First-principles data

compound	case	method	remark	ΔE_ads relative to the clean surface (positive = weaker adsorption) [eV]
H2O adsorbed on Mo(110) precovered with 2.3 acac per nm²	1.75 nm² cell, acac: acetylacetonate	r2SCAN+rVV10//rev-vdW-DF2	the same calculation in rev-vdW-DF2 missed its lab check on clean surfaces; the layer has a lower arrangement that the search missed; the clean surface's cell may differ in width	-0.18
chd adsorbed on Ru(0001) precovered with 3.1 Me-amd per nm²	1.59 nm² cell, Me-amd: N,N'-dimethylacetamidinate, chd: 1,3-cyclohexadiene	rev-vdW-DF2	this method missed its lab check on clean surfaces; the clean surface's cell may differ in width; it binds differently on the clean surface	2.04
(CH3)2NNH2(ads) on Ir(111) precovered with cyclopentadienyl (Cp) groups at 1.9 per nm²	slab area 1.61 × 10⁻¹⁴ cm² per cell	r2SCAN+rVV10//rev-vdW-DF2	the same calculation in rev-vdW-DF2 missed its lab check on clean surfaces; the layer has a lower arrangement that the search missed; the clean surface's cell may differ in width	0.59
CH3CH2OH(ads) on Rh(111) at a preadsorbed hfac coverage of 1.3 nm⁻²	1.57 nm² cell, hfac: hexafluoroacetylacetonate	rev-vdW-DF2	this method missed its lab check on clean surfaces; the clean surface's cell may differ in width	-0.47
SiH3SiHSiH3 adsorbed on Co/Si-terminated CoSi(100) precovered with 0.6 iPr-dad per nm²	1.56 nm² cell, iPr-dad: 1,4-diisopropyl-1,4-diazabutadiene	RPBE//rev-vdW-DF2	the same calculation in rev-vdW-DF2 missed its lab check on clean surfaces; the clean surface's cell may differ in width	0.20
SiH3N(CH3)2 adsorbed at 2.9 CH2CHCH2 nm⁻² precoverage on the Ni-terminated δ-Ni2Si(100) surface (axes b<a<c)	slab area 1.05 × 10⁻¹⁴ cm² per cell	RPBE//rev-vdW-DF2	the same calculation in rev-vdW-DF2 missed its lab check on clean surfaces; the layer rearranges into a higher form than its reference, and a lower one may exist; it may split as it lands; an adsorbed state may be short-lived	1.05
Al(CH3CH(CH2)CH3)3 adsorbed on Al/Ni-terminated NiAl(110) precovered with 2.4 Me-amd per nm²	1.64 nm² cell, Me-amd: N,N'-dimethylacetamidinate	RPBE//rev-vdW-DF2	the same calculation in rev-vdW-DF2 missed its lab check on clean surfaces; it may split as it lands; an adsorbed state may be short-lived; it binds differently on the clean surface	0.04
HI on the Si-terminated tetragonal MoSi2(112) surface at an initial I coverage of 6.5 atoms/nm²	slab area 1.24 × 10⁻¹⁴ cm² per cell	optB88-vdW//rev-vdW-DF2	the same calculation in rev-vdW-DF2 missed its lab check on clean surfaces; the surface itself rearranges; an adsorbed state may be short-lived; the layer has a lower arrangement that the search missed	0.03